First-principles data

compound, system, functional, remark, core-level Ni 2p3/2 binding-energy shift (relative to the substrate's own line) [eV]
pristine NiSi(010) in the Pnma setting with b as the smallest lattice parameter, "surface Ni atom (bonded to 4 Si, and to 2 C of the adsorbate; 0.2 Å above the adsorbate-free surface's top heavy atom) beside reacted Pt(MeCp)Me3 (split into C2H6Pt (on Ni and Si), C6H7 (on Ni and Si) and CH3 (on Si)), areal coverage of 0.89 per square nanometer", RPBE ΔSCF on r²SCAN+rVV10 geometries, "its lab check passed, but had no case like this; the thin slab distorts; the surface is metastable, as it has a lower form; other products may be lower", -0.72